Simulation summary

| compound | space group | case | theory | remark | result |
|---|---|---|---|---|---|
| AlAs (aluminium arsenide) | F-43m | under [210] uniaxial tensile stress | RPBE | - | true stress in tension at 27.5% strain 14.2 GPa; true stress in tension at 28.7% strain 14.1 GPa; true stress in tension at 30% strain 13.7 GPa |
| Ge on Si's site near the interface of amorphous SiO2 on amorphous InGaZnO4 | - | 5.7 Å into the amorphous SiO2 from interface 2, at a site bonded to 4 O, Fermi level at the VBM of amorphous InGaZnO4, against Ge and Si | r2SCAN | one site in one model; not checked against measurements | E^f (q = 0) 3.93 eV |
| Al3Ru2 | I4/mmm | P trapped at a vacancy of Ru, P with 4 Ru and 5 Al neighbors, one Al leaving its site to form the antisite Al_Ru | PBEsol on rescaled r2SCAN geometries | not checked against measurements | ZPE-uncorrected E_bind(P_i–vacancy) with attraction taken as positive 4.29 eV; P–vacancy binding energy (relative to interstitial P, positive for attraction, with r2SCAN ZPE correction) 4.32 eV |
| Mg on Ga's site with added H near the interface of Al2O3 on GaN(0001) | - | 3.5 Å deep in GaN, interface 1, Ga-face (0001) GaN/Al2O3 | r2SCAN | one site in one model; its depth differs with its charge; not checked against measurements | H dissociation energy to an interstitial site 5.1 Å into GaN, EF at EV of GaN (positive if bound) 1.34 eV; dissociation energy to interstitial H 5.1 Å inside the GaN, Fermi level at the middle of the GaN band gap 1.34 eV; Eb (positive = bound) vs. H_i at 5.1 Å depth in GaN, EF = E_CBM of GaN 1.12 eV |
| Ga3AlP4 | P-43m | Na on Ga's site, an ordered alloy | DD-RSH-CAM | - | PL band width W(300 K) for electron capture by the -1 state 0.33 eV |
| the first intermediate in the aqueous cleavage of the Si-O bond of Si(OH)F2-OSiH3 (a cluster model of SiO2) by H3PO4 | - | no further explicit waters, etchant at 1 mol/L, associative path; at this point: adduct | ωB97M-V/SMD//B3LYP-D4 | - | Wiberg bond index of the Si–O bond to the leaving group 0.71; intrinsic atomic orbital partial charge on the central silicon atom 1.99 e; IAO partial charge of the leaving oxygen atom -1.02 e |
| reconstructed F-terminated a-SiO2 surface | - | one impact of a neutral 50 eV Ar atom, normally incident, impact parameters 0.81 Å (F, at the top) and 1.47 Å (Si, 1.3 Å below the top), 0 K, depth zero at the highest host atom, positive inward, negative outward | r2SCAN molecular dynamics | one trajectory, not a mean; a learned potential made the glass | distance from the impinging particle to its closest neighbor after 24.6 fs of simulation time 2.21 Å; distance from the impinging particle to its closest neighbor after 31.2 fs of simulation time 2.63 Å; distance from the impinging particle to its closest neighbor after 67.4 fs of simulation time 1.87 Å; distance from the impinging particle to its closest neighbor after 187.8 fs of simulation time 2.17 Å; distance from the impinging particle to its closest neighbor after 421.1 fs of simulation time 2.90 Å; distance from the impinging particle to its closest neighbor after 670.5 fs of simulation time 2.53 Å |
| CH3CH(CH3)OH* → CH3CH(CH3)O* + H* on EtCp-precovered Ir(111) (1.9 EtCp/nm²) | - | A = 1.61 nm² | harmonic transition-state theory on RPBE//rev-vdW-DF2 | may be too fast, as any rise to the separated fragments isn't counted | 200 °C forward rate constant, log10(k/s⁻¹) 4.6; 300 °C forward rate constant, log10(k/s⁻¹) 5.9; 400 °C forward rate constant, log10(k/s⁻¹) 6.9 |
| AlSc | Pm-3m | vacancy-mediated migration of copper, substitutional on the Sc site, paired with V_Sc | r2SCAN | this method missed its lab check; the whole cell distorts, so it may depend on the cell's size; may not be converged with the cell's size; an upper bound | activation energy of diffusion at a fixed vacancy concentration 1.61 eV |
| dissociation of Rh(cyclo[CCHCHCHCH])(COD)* into Rh(COD)* and cyclo[CCHCHCHCH]* on the Rh(211) surface | - | cod: 1,5-cyclooctadiene | harmonic transition-state theory on r2SCAN+rVV10//rev-vdW-DF2 | the same calculation in rev-vdW-DF2 missed its lab check on barriers; an adsorbate's ring lies on the surface, and has nearly left its metal; no saddle, and the path may rise further; the slab's lower magnetic state isn't used | 200 °C forward rate constant, log10(k/s⁻¹) 7.4; 300 °C forward rate constant, log10(k/s⁻¹) 8.4; 400 °C forward rate constant, log10(k/s⁻¹) 9.1 |
| an adatom of F on free-standing monolayer 2H-WTe2 | - | - | rev-vdW-DF2 | a carrier spreads over the cell; its spin or shape changed in this method; not checked against measurements | E_f(q = 0), F2 gas reference -1.43 eV |
| [Sb(C2H4NO2)2(OH)(H2O)](aq) | - | distorted pentagonal pyramidal, singlet, ligand bound by 2 amine N and 2 carboxyl O; ligand, in any protonation state: glycinate | ωB97M-V/SMD//B3LYP-D4 with no outer waters | - | E_HOMO -9.232 eV; lowest virtual orbital energy εL (possibly a diffuse state) 0.829 eV; implicit solvation energy -227.5 kJ mol⁻¹; electric dipole moment (μ) 15.08 D |
| p-OSG (SiCOH) with 2 CH3 per 3 Si (cell composition Si27C18O45H54) | - | reaction Si-O + H2S → Si-SH + H-O of one molecule with one Si-O bond, minimum encountered when sampling such bonds | PBE0-D3(BJ) on r2SCAN+rVV10 geometries | the same calculation in r2SCAN+rVV10 missed its lab check on reaction energies; the glass is a bond-switching model | E(product) − E(empty glass) − E(free molecule) 0.08 eV |
| gas-phase dissociative electron attachment e⁻ + CuCp(NH3) → Cu(NH3)⁻ (as loosely held pieces) + Cp | - | - | PBE0-D3(BJ)//ωB97X-D3(BJ) | not checked against measurements | Eth (thermochemical, 0 K) 2.27 eV |
| HfN (hafnium(III) nitride) | Fm-3m | osmium at an interstitial site (Os_i) | r2SCAN | not checked against measurements; it pushes an atom of N off its site | dissolution energy of Os, referenced to bulk Os 10.32 eV |
| HfO2 (hafnium(IV) oxide) | Pca21 | hafnium-site yttrium (YHf), charge 0, spin 1/2, about C1 symmetry, nucleus: Hf with 7 O at 2.03 to 2.25 Å, 2.25 Å from the atom with the most spin | r2SCAN on HSE06 geometries | a lower, rearranged state exists; the defect's images may have set the spin's place; the electron may be partly the host's own | Voronoi spin population of the atom -0.005 electrons |
| AlN(0001), with three F for every four top Al atoms | - | surface Al atom (bonded to 3 N, and to C of the adsorbate; 1.8 Å below the adsorbate-free surface's top heavy atom) beside reacted ZnEt2 (split into C2H5Zn (on F) and C2H5 (on Al)), coverage 1.00 per nm² | HSE06 ΔSCF on r2SCAN+rVV10 geometries | its lab check passed, but had no case like this; the slab has an unscreened polarization field; the slab's own field lowers the top's lines by roughly 0.55 eV against the substrate's; other products may be lower | EB(Al 2p3/2) − EB(substrate Al 2p3/2) 0.50 eV |
| Ni (nickel) | Fm-3m | free-standing 1.84 nm thick (110) film, 15-atomic-layer film with current flowing along [001] at 300 K | r2SCAN on rescaled PBEsol geometries | not checked against measurements | G_ball/W 30.6 G₀/nm; ballistic electrical conductance divided by cross-section area 1.29 ×10¹⁵ S/m²; specific ballistic conductance (G/A) divided by its bulk value 0.764; σ/σ_bulk in the constant relaxation time approximation with τ = τ_bulk 0.699; majority-spin ballistic conductance fraction G_maj/(G_maj + G_min) 36 % |
| bare rutile TiO2(110) | - | reaction H2 → H* + H* (dissociative adsorption), 1.15 nm² cell | r2SCAN+rVV10 | a product with both H on O may be much lower; sensitive to the slab's thickness | interatomic distance of the newly created H-O bond in the reaction product 0.97 Å; interatomic distance of the newly created H-Ti bond in the reaction product 1.71 Å |
| amorphous MgSiO3 | - | reaction Si-O + H2 → Si-H + H-O of one molecule with one Si-O bond, at one 1.56 Å bond picked for a low transition state, with the attacked Si bonded to 4 O, and the leaving O to 1 Si and 1 Mg at an angle of 144° to the bond | PBE0-D3(BJ) on r2SCAN+rVV10 geometries | a learned potential made the glass; the attacked bond doesn't fully break | calculated supercell bandgap at the Γ point in the transition state 5.02 eV; calculated HOMO–LUMO gap of the product cell at Γ 5.78 eV |
| ZB indium monophosphide | - | indium-site arsenic (AsIn), overall spin moment 0 μB when the defect charge is +2, 1 μB when it is +1 | r2SCAN | such values missed their lab check | Franck–Condon energy EFC in final charge state +2, from the ground-state geometry of initial charge state +1 0.23 eV; SHR in charge state +2, from the geometry of charge state +1 9.3; effective mode energy in charge state +2, one-dimensional +2/+1 configuration coordinate 24 meV; Franck–Condon energy EFC in final charge state +1, from the ground-state geometry of initial charge state +2 0.25 eV; SHR in charge state +1, from the geometry of charge state +2 10; effective mode energy in charge state +1, one-dimensional +2/+1 configuration coordinate 23 meV |
| bare bixbyite Y2O3(111) | - | recoil ejection of O from the surface, 12.43 eV recoil of the topmost O atom (3 O-Y bonds to the surface) at 25° to the outward normal, random open azimuth, 1.94 nm² supercell, 0 K, one trajectory | r2SCAN molecular dynamics | - | strongest attractive force pulling the oxygen atom back towards the surface 4.71 eV/Å; upward shift of the oxygen atom where the force is largest 1.20 Å; polar ejection angle θ as the O clears the surface 54 °; kinetic energy of O parallel to the surface at the moment of escape 2.23 eV; kinetic energy Ek of the slab as the oxygen atom comes free of the surface 0.50 eV; maximum atomic displacement in the slab as the O atom clears the surface 0.34 Å |
| a single Pt adatom on monolayer 1T-PtS2 | - | - | r2SCAN+rVV10 | this method missed its lab check on barriers | lowest hopping diffusion barrier 0.177 eV |
| Mg on Hf's site in a stack of monoclinic HfO2(010) between Mo(110) electrodes with 5.6 more O per nm² | - | 10.6 Å from the electrode's outer plane at interface 2, in the monoclinic HfO2, at a site bonded to 7 O, 9.4×10¹³ per cm² | HSE06 | one site in one model; includes a wider rearrangement of the stack; a lone defect's would differ; a hybrid's energy for a metal is a doubtful reference; not checked against measurements | ΔHf at the metal electrode's Fermi level, hcp Mg and hcp Hf references 2.38 eV |